Calculated properties

B3N2P [I-4m2], (100) surface, 5.5 Å film by HSE06 hybrid DFT => ionisation energy 4.99 eV
(010) Cd2 Mg1 O4 Zn1 surface [C2/m, monoclinic], 7.9 Å film by r2SCAN meta-GGA => ionisation energy 4.79 eV
(010) Al4 As4 In1 P1 surface [Cm, monoclinic], 4.0 Å film by DFT-LDA => ionisation energy 5.73 eV
Br2 Lu1 S2 Sc1, neutral Lu antisite on the Sc site (LuSc) in a sheet, 36-atom cell by DFT (PBEsol) => ionisation energy 6.65 eV